First-principles data

With r²SCAN ΔSCF, we obtain for Rh at an interstitial site (Rh_i) in wurtzite GaN (charge +3, atom: Rh with 6 N at 2.15 to 2.21 Å and 6 Ga at 2.32 to 2.76 Å, part of the defect) (remark: such values missed their lab check, which had only other elements; less sure, as charge may have moved towards the hole) a core-level Rh 3d binding-energy shift (relative to interstitial Rh at charge -1) of 5.30 eV and a final-state (screening) part of the Rh 3d shift (relative to interstitial Rh at charge -1) of -0.21 eV.